Simulation summary

Calculations on ScCoB$_{2}$ (Amm2, no. 38) with MACE-MPA-0 (machine-learned potential) yield a bulk modulus B of 132 GPa.
With SevenNet-0 (machine-learned potential), we obtain for NiIn2 (I4/mcm) an enthalpy of formation of -0.2 eV/atom.
With r2SCAN, we obtain for ordered PbHf$_{0.5}$Zr$_{0.5}$O$_{3}$ (Amm2, no. 38) (superlattice, 2/2 stacking) a mean Zr–neighbor distance (6 nearest neighbors) of 2.102 angstrom.
With AM05, we obtain for WV4Al (F-43m) a density of states within about 0.4 eV of the Fermi energy of 1.230 states/eV per atom.
With BEEF-vdW, we obtain for a 2D form of ZnSnO$_{3}$ (zinc metastannate) (parallel bilayer, O-on-Zn stacking) (remark: doubtful) an E$_{vac}$ − E$_{F}$ of 5.7 eV.
With r2SCAN, we obtain for Sr2Mg4CuAu (C2/m) (2 + 2 superlattice) a mean Au–neighbor distance (9 nearest neighbors) of 2.969 angstrom and a mean Cu–neighbor distance (9 nearest neighbors) of 2.950 angstrom.
Calculations on ordered Hf$_{0.5}$Zr$_{0.5}$NiGe$_{2}$ (P4mm, no. 99) with PBEsol+DMFT yield a calculated bandgap of 0.0 eV.
Calculations on tetragonal scheelite bismuth vanadate with r2SCAN yield a median photon energy hν for optical transitions of 5.908 eV.
Calculations on ordered LuTa$_{0.5}$Nb$_{0.5}$O$_{4}$ (P-1, no. 2) (superlattice, 2/2 stacking) with HSE06 yield a mean Nb–neighbor distance (4 nearest neighbors) of 1.883 angstrom.
With r2SCAN, we obtain for ordered Pd$_{3}$Se$_{0.5}$S$_{0.5}$ (C2/m, no. 12) (superlattice, 2/2 stacking) a D$_{calc}$ of 9.566 g/cc, an avg. NN distance r$_{NN}$ of 2.365 angstrom, a unit-cell parameter a of 5.444 angstrom, a cell length b of 7.554 angstrom, a c lattice constant of 12.66 angstrom and an interaxial angle β in the conventional cell of 90.10 °.
Calculations on Sr$_{2}$Pt$_{6}$BC (P4mm, no. 99) (superlattice, 2/2 stacking) with r2SCAN yield a D$_{calc}$ of 13.86 g/cc, an avg. NN distance r$_{NN}$ of 2.284 angstrom, a unit-cell parameter a of 4.035 angstrom, a c lattice constant of 20.14 angstrom, a mean B–neighbor distance (5 nearest neighbors) of 2.197 angstrom and a mean C–neighbor distance (5 nearest neighbors) of 2.156 angstrom.
Calculations on MnFeB (P4/mbm, no. 127) (superlattice, 1/1 stacking) with PBEsol yield an enthalpy of formation of -0.4 eV/atom.